When orthorhombic TiNbGe2 (Cmmm, #65) is calculated with LAK, the density of states within about 0.2 eV of the Fermi energy is 0.494 states/eV per atom and the Fermi velocity averaged over the Fermi surface is 4.398 10⁵ m/s.